PET-OMat-S (machine-learned potential) gives FePt5 (C2/m) a lowest optical phonon at the zone centre (negative if imaginary) of 70.27 cm⁻¹.
MACE-MPA-0 (machine-learned potential) predicts that orthorhombic FeGePb (Ima2, no. 46) has a lowest optical phonon at the zone centre (negative if imaginary) of 61.32 cm⁻¹.
DFT-r2SCAN gives NpN (P63/mmc) (remark: doubtful) a lowest optical phonon at the zone centre (negative if imaginary) of 23.38 cm⁻¹.
DFT-r2SCAN gives L12 Pd₃Ti (Pm3̄m, no. 221) (under biaxial strain of -2.4% in the (111) plane) a lowest optical phonon at the zone centre (negative if imaginary) of 136.3 cm⁻¹.
DFT-PBEsol gives trigonal AlGaN₃Sc (P3m1, no. 156) (shear strain of +5.4% between the [0001] and [112̄0] directions) a lowest optical phonon at the zone centre (negative if imaginary) of 88.99 cm⁻¹, a mean electronic relative permittivity of 8.009 and a long-wavelength refractive index (mean over directions) of 2.830.
SevenNet-l3i5 (machine-learned potential) predicts that ZrNi6Zn (P-6m2) has a lowest optical phonon at the zone centre (negative if imaginary) of 102.2 cm⁻¹.
DFT (LDA) predicts that tetragonal BrCN (I4mm, no. 107) has a lowest optical phonon at the zone centre (negative if imaginary) of 139.1 cm⁻¹.
SevenNet-l3i5 (machine-learned potential) gives cubic GeH₆Hg (Fm3̄m, no. 225) a lowest optical phonon at the zone centre (negative if imaginary) of -88.33 cm⁻¹.
vdW-DF-C09 gives cubic FeGaMnMo (F4̄3m, no. 216) a lowest optical phonon at the zone centre (negative if imaginary) of 180.7 cm⁻¹.
MACE-MPA-0 (machine-learned potential) predicts that rhombohedral As₂Cs₃In₃ (R3̄m, no. 166) has a lowest optical phonon at the zone centre (negative if imaginary) of -26.34 cm⁻¹.
DFT-PBEsol gives cubic double perovskite Ba₂O₆WZn a lowest optical phonon at the zone centre (negative if imaginary) of 102.0 cm⁻¹.
HSE06+D3 gives orthorhombic CO₂ (Pbcn, no. 60) (at 4.5 gigapascals) a lowest optical phonon at the zone centre (negative if imaginary) of -43.45 cm⁻¹.
PET-OMat-S (machine-learned potential) gives monoclinic Ca₂GaSe₄ (P2₁/c, no. 14) a lowest optical phonon at the zone centre (negative if imaginary) of 26.22 cm⁻¹.
PET-MAD-S 1.6 (machine-learned potential) predicts that orthorhombic PtRu₂W (Amm2, no. 38) has a lowest optical phonon at the zone centre (negative if imaginary) of 101.2 cm⁻¹.
SevenNet-l3i5 (machine-learned potential) gives In7P4As3 (R3m) (R3m order with 29% unlike pairs) a lowest optical phonon at the zone centre (negative if imaginary) of 27.89 cm⁻¹.
DFT-r2SCAN predicts that C15 Ni₂Sc (at 2.5 gigapascals) has a lowest optical phonon at the zone centre (negative if imaginary) of 121.4 cm⁻¹.
PET-MAD-S 1.6 (machine-learned potential) gives CuHg2GaS4 (I-42m) a lowest optical phonon at the zone centre (negative if imaginary) of 35.74 cm⁻¹.
MACE-MPA-0 (machine-learned potential) predicts that trigonal CdMgO₆Zn₄ (P3, no. 143) has a lowest optical phonon at the zone centre (negative if imaginary) of 83.03 cm⁻¹.
PET-OMat-S (machine-learned potential) gives ZrSiC2 (P63mc) a lowest optical phonon at the zone centre (negative if imaginary) of 52.88 cm⁻¹.
MACE-MPA-0 (machine-learned potential) predicts that rhombohedral LaNbO₆PbZn (R3, no. 146) has a lowest optical phonon at the zone centre (negative if imaginary) of 80.84 cm⁻¹.
DFT (LDA) gives tetragonal O₆Pb₂RuTa (P4/mmm, no. 123) (remark: doubtful) a lowest optical phonon at the zone centre (negative if imaginary) of 21.95 cm⁻¹.
MACE-MPA-0 (machine-learned potential) gives trigonal BiGa₂O₆Sc (P3̄, no. 147) a lowest optical phonon at the zone centre (negative if imaginary) of 60.31 cm⁻¹.
DFT-r2SCAN predicts that tetragonal BeNi₂Si (P4/mmm, no. 123) has a lowest optical phonon at the zone centre (negative if imaginary) of 160.0 cm⁻¹.
SevenNet-0 (machine-learned potential) predicts that Cd3Ga3Si2SbO14 (P321) has a lowest optical phonon at the zone centre (negative if imaginary) of -36.03 cm⁻¹.
rVV10 predicts that C8H6F3NO (P-1) (at 4.5 GPa) has a lowest optical phonon at the zone centre (negative if imaginary) of 66.50 cm⁻¹.
DFT-PBEsol gives trigonal H₆LiMnNa₂ (P3̄m1, no. 164) a lowest optical phonon at the zone centre (negative if imaginary) of 126.1 cm⁻¹.
PET-MAD-S 1.6 (machine-learned potential) predicts that orthorhombic Ge₂NiO₈Pd (Imm2, no. 44) has a lowest optical phonon at the zone centre (negative if imaginary) of 78.06 cm⁻¹.
rVV10 gives monoclinic C₆H₈Cl₂N₂Ni (P2/c, no. 13) a lowest optical phonon at the zone centre (negative if imaginary) of 33.53 cm⁻¹.
DFT-PBEsol predicts that CaCoRh4P2 (Immm) has a lowest optical phonon at the zone centre (negative if imaginary) of 105.0 cm⁻¹.
DFT-HSE06 gives monoclinic SSc₆SnTe₄ (C2/m, no. 12) a lowest optical phonon at the zone centre (negative if imaginary) of 64.41 cm⁻¹.
DFT-HSE06 predicts that cubic Fe₂MnPd (Fm3̄m, no. 225) (remark: doubtful: the cells may be in different spin or electronic states, so their differences needn't come from the stated change) has a lowest optical phonon at the zone centre (negative if imaginary) of 167.8 cm⁻¹.
MACE-MPA-0 (machine-learned potential) predicts that orthorhombic F₄NiSr (Cmcm, no. 63) has a lowest optical phonon at the zone centre (negative if imaginary) of -113.7 cm⁻¹.